Simulation summary

| compound | space group | system | theory | remark | result |
|---|---|---|---|---|---|
| Si | - | In–vacancy complex (In_Si–V_Si), charge 0, spin 1/2, about C2h symmetry, nucleus: Si with 4 Si at 2.36 to 2.38 Å, 3.93 Å from the atom with the most spin, mean of 2 alike | HSE06 | sensitive to the k-mesh | net spin on the atom (in its Voronoi cell) 0.014 electrons; net s spin on the atom (in its PAW sphere) 0.001 electrons; net p spin on the atom (in its PAW sphere) 0.006 electrons |
| amorphous In-Zn mixed oxide with a molar In-to-Zn ratio of 1:1 | - | O atom (neighbours Zn at 1.95 Å (which has 3 O), In at 2.06 Å (4 O), In at 2.12 Å (5 O); 2.58 Å from the defect) at interstitial H (charge -1; as H on metal; nearest metals Zn at 1.6 Å, In at 2.1 Å, In at 2.3 Å, Zn at 2.6 Å and Zn at 3.1 Å) | r²SCAN | not checked against measurements; a learned potential made the glass; usually not the lowest form at this charge; includes a lasting rearrangement of the glass; without the cell's charged background, about 0.2 eV higher per unit of positive charge; with the core hole its sign may differ | initial-state O 1s binding-energy shift (relative to its element's mean in the defect-free film) -0.40 eV; initial-state O 1s binding-energy shift (relative to the same atom without the defect) -0.48 eV |
| the second intermediate in the aqueous cleavage of the Ge-Si bond of Ge(SiH3)F2-SiH3 (a cluster model of SiGe) by HF2⁻ | - | 3 further explicit waters, etchant at 1 mol/L, associative path; at this point: adduct | B3LYP-D4/C-PCM | - | Ge-Si distance (bond to the leaving group) 2.395 Å |
| GaMe3 adsorbed on fluorinated wurtzite ZnO(10-10), with 11.9 F per nm² | - | coverage 0.75 per nm², intact | ωB97M-V//r²SCAN+rVV10 | not checked against measurements; partly dissociated, with a bond stretched by over 18%; the surface is metastable, as it has a lower form; at best metastable, as a reacted form is lower in r2SCAN+rVV10; a bond of the surface opens | adsorption energy (negative if bound) -0.96 eV |
| amorphous TiO2 surface with an OH density of 4.1 nm⁻² | - | bis(ethylcyclopentadienyl)ruthenium adsorbed on a full inhibitor layer of aniline (bound by aniline + OH* → C6H6N* + H2O; 2.7 per nm²), 1.46 nm² cell | transition-state theory on optB88-vdW//r²SCAN+rVV10 | not checked against measurements; one patch of a glass that a learned potential made; with estimated vibrations | Arrhenius activation energy of molecular desorption (250 °C) 1.32 eV; log10 of the rate constant of molecular desorption in s⁻¹ (150 °C) 2.4; log10 of the rate constant of molecular desorption in s⁻¹ (250 °C) 5.5; log10 of the rate constant of molecular desorption in s⁻¹ (350 °C) 7.5 |
| AlRh | Pm-3m | Ru randomly substituted for Rh, 6.1 per 100 lattice sites, or 12% of the Rh sites, atoms at rest, averaged over directions | PBEsol + Kubo-Greenwood | not checked against measurements; over 15% unsure, as the sampled cells differ; the extrapolation to zero broadening is over 20% unsure | residual resistivity 9.2 μΩ cm; residual resistivity per defect concentration 1.5 μΩ cm per % of sites |
| a Si dangling bond (backed by two O and one Si) near the interface of SiO2 on Si(110) | - | 1.4 Å into the amorphous SiO2 from interface 1, total charge -1, reaction: Si-H + H in a bond of the channel → bare Si + H2 | HSE06 | one path at one site in one model; the bonds that change differ from those named; this method missed its lab check | forward barrier 1.78 eV |
| pre-reaction complex of the gas-phase ligand exchange WCl5 + SiH3N(CH3)2 → W(N(CH3)2)Cl4 + SiH3Cl | - | doublet | ωB97X-D3(BJ) | - | Si-Cl distance (bond that the reaction forms) 3.03 Å; Si-Cl Mayer bond order (bond that the reaction forms) 0.08 |